formula & symmetry & system & theory & remark & result \\
\hline
bixbyite Y$_{2}$O$_{3}$ & - & Vac$_{O}$, q = +2 & DFT-r2SCAN & such values missed their lab check & O 1s binding energy shift relative to defect-free bulk in the initial-state approximation (single atom 4.0 Å from the defect centre) 0.54 eV; initial-state E$_{B}$(defective) − E$_{B}$(pristine) for O 1s, averaged over 2 atoms 4.6 Å from the defect center 0.80 eV \\
gas-phase dissociative ionization e⁻ + Mo(iPrCp)2 → Mo(iPrCp) + iPrCp⁺ (rearranged) + 2 e⁻ & - & - & PBE0-D3(BJ)//ωB97X-D3(BJ) & not checked against measurements & 0 K thermochemical threshold energy 12.42 eV \\
α-cristobalite SiO2(101) with 4.9 single silanols per nm² & - & etch step (*O)3Si(NH2) + HCl(g) → (*O)3SiCl + NH3(g) (HCl replacing NH2), 1.63 nm² cell & HSE06-D3(BJ)//r²SCAN+rVV10 & - & calculated HOMO–LUMO gap of the thin slab before the step, including surface states 6.96 eV; vacuum-aligned HOMO level of the starting slab -8.25 eV; slab LUMO energy vs. vacuum before the reaction step -1.28 eV; calculated electronic gap of the thin product slab (surface states included, no gas-phase products present) 7.70 eV; highest occupied energy level of the slab relative to vacuum after the reaction step and removal of any gaseous product -9.12 eV; position of the slab's lowest empty electronic level after the step and loss of any gaseous product (vacuum level set to zero) -1.42 eV \\
adsorption system of CCl$_{4}$ on hydroxylated Al$_{2}$O$_{3}$(0001) (α phase), 15.3 bridging OH nm^-2 & - & non-dissociative adsorption, θ = 0.73 nm⁻² & r²SCAN+rVV10 & not checked against measurements & E$_{slab}$+ads − E$_{slab}$ − E$_{ads}$,free -0.43 eV \\
amorphous Ga-Zn oxide (Ga:Zn = 5:1) & - & O atom (bonded to 3 Ga; 3.71 Å from the defect) at interstitial H (charge -1; as a hydroxyl; nearest metals Ga at 2.3 Å, Zn at 2.4 Å, Ga at 2.5 Å, Ga at 2.6 Å and Ga at 2.7 Å) & HSE06 on r²SCAN geometries & such values missed their lab check; a learned potential made the glass; metals trap two of the electrons, and in HSE06 such forms are almost never as stable as charge +1; includes a lasting rearrangement of the glass & C_Q(¹⁷O) 5.86 MHz \\
thermal ALD of TaSi2 on Si-terminated TaSi2(10-12) from Ta((CH3)3CN)(N(CH3)2)3, then SiH3CH3 & - & doses: 10 Pa for 2 s then 100 Pa for 10 s, with 5 s purges & a mean-field microkinetic model on rev-vdW-DF2 (worse than guessing on published processes) & this model missed its lab check; growth from the precursor alone may be false; the model has no sink for the precursor's carbon, so any that stays limits growth; saturation is unsure, as dense layers rebuild the surface; no growth of TaSi2, with solid C favoured; that may be false, as this functional puts deposition too far uphill & net areal density of Si atoms added per cycle at 200 °C 0.00 atoms/nm²; net areal density of Ta atoms added per cycle at 200 °C 0.00 atoms/nm² \\
elementary step CH$_{3}$CH$_{2}$C* + * → CH$_{3}$CHC* + H* on Ir(111) & - & - & rev-vdW-DF2 & - & d(C–H) at the transition state for the bond being cleaved 1.56 Å; imaginary frequency of the transition state (magnitude, rigid slab) 682 cm-1; net charge on the adsorbate at the saddle point (Bader partitioning) -0.19 e; ZPE(TS) − ZPE(reactant state) -0.14 eV \\
isolated Mo adatom on Mo(110) with 0.25 ML of Zn substituted into the surface layer & - & - & r²SCAN+rVV10 & not checked against measurements; the added element's arrangement is assumed & lowest hopping diffusion barrier 1.320 eV; barrier for replacement of a surface-layer atom by the adatom (exchange process) 1.202 eV \\
gas-phase oxygen transfer Ir(acac)(CO) + N2O → IrO(acac)(CO) + N2 & - & acac: acetylacetonate & ωB97M-V//ωB97X-D3(BJ) & this method missed its lab check on activation energies; strong spin-orbit coupling is left out & enthalpic barrier at 298 K from infinitely separated reactants along the singlet reaction path 11.6 kJ mol⁻¹ \\
OsAl & Pm-3m & Os vacancy & RPBE + defect scattering theory & not checked against measurements; spin-orbit coupling would change it & dilute-limit defect resistivity per at.% 7.25 μΩ cm per at.% \\
amorphous oxide with a metal composition of In:Ga:Zn = 1:1:4 & - & O atom (bonded to 1 In and 3 Zn at 1.94 to 2.20 Å) (the lower in coupling of 2 such), pristine, quenched model 1 & LAK on r²SCAN geometries & such values missed their lab check; a learned potential made the glass & C_Q(¹⁷O) -2.03 MHz \\
gaseous MoF5(NCO)⁺ & - & doublet, cation of: pentafluoro(isocyanato)molybdenum & ωB97X-D3(BJ) & - & zero-point energy 0.676 eV \\
O vacancy with added H near the interface of SiO2 on the polar faces of GaN & - & amorphous SiO$_{2}$ on GaN(0001) (Ga face), interface no. 1, 0.7 Å from the interface into the SiO$_{2}$ & DFT-HSE06 & one site in one model; not checked against measurements & dissociation energy for release of a free H atom, defect charge q = +1 in both initial and final states 3.71 eV; dissociation energy for release of a free H atom, defect charge q = 0 in both initial and final states 2.39 eV; H binding energy E$_{b}$ (free-atom reference, positive if bound, E$_{F}$ at GaN midgap) 3.29 eV \\
amorphous In-Ga-Zn oxide (In:Ga:Zn = 2:1:1) & - & Ga atom (with a share of the trapped electrons; neighbours O at 1.84, 1.96 and 2.04 Å; nearest metal In at 2.66 Å; 1.62 Å from the defect) at an O vacancy holding one H (charge -1; as H on metal; the missing O was bonded to 3 In and 1 Zn; nearest metals Ga at 1.6 Å, In at 1.7 Å, In at 2.4 Å, Zn at 3.0 Å and In at 3.6 Å) & DFT-r2SCAN & such values missed their lab check; a learned potential made the glass; metals trap two of the electrons, and in HSE06 such forms are almost never as stable as charge +1 & ⁷¹Ga QCC (C_Q) -25.3 MHz; asymmetry parameter η of the electric field gradient tensor 0.78 \\
substrate-free HfO$_{2}$ film with a thickness of 6 cation layers, cut parallel to the (010) plane of the polar Pca21 crystal & - & polar c axis, coverage of 2 NH$_{3}$ per 26 Å² on each face & HSE06 on r²SCAN+rVV10 geometries & not checked against measurements & E$_{surf}$ (mean of both faces, relative to the crystal and free NH3 at 0 K) 0.8 J/m^2; formation energy relative to monoclinic P21/c bulk and gas-phase NH$_{3}$ at 0 K 288.2 meV per cation; ΔE$_{bulk}$ of the parent phase relative to the m-phase (P21/c) 72.4 meV per cation; total-energy change on adsorption per NH$_{3}$ added to the pristine slab (negative if stabilizing) -0.936 eV \\
isolated neutral Ga–As atom pair & - & lowest state found, impact parameter b = 0, vs. E$_{cm}$ & scalar-relativistic PBE0 & not checked against measurements & distance of closest approach at 1000 eV 0.581 Å; distance of closest approach at 3000 eV 0.4046 Å \\
ZnInGaO$_{4}$ & R3m & W$_{Ga}$, ordered host, 1×10²⁰ defects per cm³ in charge state +3, excluding free-carrier scattering & PBEsol (partly with r²SCAN force constants) + T-matrix and Boltzmann transport & the same calculation in r2SCAN missed its lab check on dopants that give free carriers; the defect's scattering is probably a little low; the real, disordered material conducts heat much less well & lattice thermal conductivity perpendicular to the c axis at 300 K 17.6 W/mK; c-axis lattice thermal conductivity κ$_{L}$ at 300 K 14.9 W/mK \\
pristine Ru(0001) & - & reaction Hf(OtBu)4 → C16H35HfO4* + H* (by C-H scission; Hf(OtBu)4 = tetrakis(tert-butoxo)hafnium) at a full inhibitor layer of acetylacetone (enol) (bound by Hacac → C5H7O2* + ½ H2; 2.5 per nm²), less one molecule per cell,, slab cell with a surface area of 1.57 nm² & optB88-vdW//r²SCAN+rVV10 & not checked against measurements & E$_{TS}$ − E(separated reactants) -0.29 eV; activation energy E$_{a}$ referenced to the adsorbed state 1.24 eV; increase in TS energy caused by the inhibitor, relative to the uninhibited surface, each at its best site 1.43 eV; E(adsorbed products) − E(separated reactants) -0.97 eV \\
gas-phase ligand exchange Rh(acac)(cod) + AlH3 → RhH(cod) + AlH2(acac) & - & acac: acetylacetonate, cod: 1,5-cyclooctadiene & transition-state theory with Eckart tunneling on PW6B95-D3(BJ)//ωB97X-D3(BJ) & not checked against measurements; in ωB97M-V at 300 °C it's limited by collisions, so only an upper bound; a lower saddle may exist; overstated, as the saddle lies below the reactants; the pair may be trapped as a complex & common logarithm of the high-pressure limiting rate coefficient in cm³ molecule⁻¹ s⁻¹ at 100 °C -9.4; common logarithm of the high-pressure limiting rate coefficient in cm³ molecule⁻¹ s⁻¹ at 200 °C -9.3; common logarithm of the high-pressure limiting rate coefficient in cm³ molecule⁻¹ s⁻¹ at 300 °C -9.3; common logarithm of the high-pressure limiting rate coefficient in cm³ molecule⁻¹ s⁻¹ at 400 °C -9.2 \\
gas-phase dissociative ionization e⁻ + AlCl(OMe) → Al(OMe)⁺ + Cl + 2 e⁻ & - & - & PBE0-D3(BJ)//ωB97X-D3(BJ) & not checked against measurements & 0 K thermochemical threshold energy 11.74 eV \\
polar dissociation of an isolated MoOS$_{2}$ molecule to MoS$_{2}$⁺ and O⁻ by electron impact & - & - & ωB97M-V//ωB97X-D3(BJ) & not checked against measurements; the double hybrid and the other functionals disagree & 0 K thermochemical threshold energy 12.29 eV \\
Ce-doped m-ZrO$_{2}$ (P21/c), 6.25 cat% Ce & - & in-plane cell vectors of the polar phase's (001) plane scaled by +1% biaxial strain, own orientation of lowest energy, one special quasi-random Zr$_{30}$Ce$_{2}$O$_{64}$ cell & DFT-PBEsol & not checked against measurements & average clamped static dielectric constant 22.3; static ε^S$_{33}$ in the film frame, long axis along the normal and twofold axis in the plane 18.4; direction-averaged optical permittivity 5.48; smallest principal component of the clamped static dielectric tensor 18.2; intermediate principal component of the static permittivity tensor (clamped) 23.9; greatest principal value of the static relative permittivity tensor at zero strain change 24.9 \\
the gas-phase ligand exchange B(CH3)3 + BH3 → BH(CH3)2 + BH2CH3 & - & - & ωB97M-V//ωB97X-D3(BJ) & not checked against measurements & ΔH of reaction at 298 K -3.8 kJ mol⁻¹; ΔG$_{rxn}$ (100 °C, 1 bar) -15.2 kJ mol⁻¹; ΔG$_{rxn}$ (200 °C, 1 bar) -18.8 kJ mol⁻¹; ΔG$_{rxn}$ (300 °C, 1 bar) -22.4 kJ mol⁻¹; ΔG$_{rxn}$ (400 °C, 1 bar) -26.1 kJ mol⁻¹ \\
gas-phase reaction Mo(OEt)6 → Mo(OEt)5 + OEt & - & - & PBE0-D3(BJ) & - & Mo-O bond distance to the departing ligand in the reactant complex 1.899 Å; total bond order to the leaving ligand (Wiberg-Mayer analysis) 0.82; k$_{rel}$ (relaxed force constant) of the bond undergoing dissociation 290 N/m; q$_{Bader}$(leaving ligand) in the reactant -0.50 e; vertical bond dissociation energy, electronic energy only 347 kJ mol⁻¹ \\
Langmuir–Hinshelwood step WO$_{2}$Cl$_{2}$* + AlH$_{3}$* → AlH$_{3}$Cl* + WO$_{2}$Cl* on W(110) & - & - & harmonic transition-state theory on r²SCAN+rVV10//rev-vdW-DF2 & the same calculation in rev-vdW-DF2 missed its lab check on barriers & 300 °C reverse rate constant per site at unit coverages, log10(k/s⁻¹) -4.5 \\
isolated neutral Cd–La atom pair & - & lowest state found, a positive value means La is the positive end of the dipole & scalar-relativistic r²SCAN & - & electric dipole moment μ(r = 0.35 Å) 0.10 D; electric dipole moment μ(r = 0.4 Å) 3.59 D; electric dipole moment μ(r = 0.45 Å) 1.28 D; electric dipole moment μ(r = 0.5 Å) 0.47 D; electric dipole moment μ(r = 0.6 Å) -0.24 D; electric dipole moment μ(r = 0.7 Å) 1.93 D \\
ZnO (P63mc) with Si on 2.08% of the Zn sites (8.8×10²⁰ cm⁻³) & - & periodic array of neutral dopants, at the undoped r2SCAN lattice, no spin-orbit coupling & HSE06 on r²SCAN geometries & not checked against measurements & rms electron–impurity matrix element times supercell volume at momentum transfer 0.60 Å⁻¹, 1.05 eV from the band edge 44 eV Å³ \\
tetragonal (P42/nmc) HfO2 with Gd on 6.25% of the cation sites and Nb on 6.25% of the cation sites & - & stress-free, one quasi-random Hf28Gd2Nb2O64 cell & DFT-r2SCAN & the same calculation in r2SCAN+rVV10 missed its lab check; the tetragonal cell is distorted, and is tetragonal only on average & ΔE relative to the polar Pca2_1 phase 46.5 meV per formula unit \\
M-phase (P21/c) ZrO$_{2}$ (100) film with 6 layers of metal ions and vacuum on both sides & - & O → NH substitution, 1 per 28 Å² on each side & r²SCAN+rVV10 & not checked against measurements & surface stress along the 5.23 Å cell edge (tensile positive) -0.57 N/m; τ$_{⊥}$ (surface stress normal to the 5.23 Å cell edge, tension positive) -2.05 N/m; shear surface stress along the 5.23 Å cell edge (absolute value) 0.48 N/m \\
the gas-phase dissociative ionization e⁻ + Ru(dmae) → Ru⁺ + dmae + 2 e⁻ & - & dmae: 2-dimethylaminoethoxo & r²SCAN-D4//ωB97X-D3(BJ) & not checked against measurements; a ground state's spin is unsure; an atom's spin-orbit lowering may be too small & 0 K thermochemical threshold energy 10.57 eV \\
Li2PtSb & F-43m & r2SCAN structure & r²SCAN + spin-orbit coupling & - & ballistic-limit conductance per cross-sectional area, current crossing the (001) plane 0.587 ×10¹⁵ S/m²; ballistic-limit conductance per cross-sectional area, current crossing the (110) plane 0.605 ×10¹⁵ S/m²; ballistic-limit conductance per cross-sectional area, current crossing the (111) plane 0.633 ×10¹⁵ S/m² \\
Ga in place of one Si atom 4.5 Å below the Si-terminated IrSi(011) surface & - & axes b < a < c & RPBE on rescaled rev-vdW-DF2 geometries & the same calculation in rev-vdW-DF2 missed its lab check on pure metals & substitutional impurity formation energy (μ_Ga set by gaseous GaH$_{3}$ minus 3/2 H$_{2}$, μ_Si by bulk solid Si) -0.22 eV \\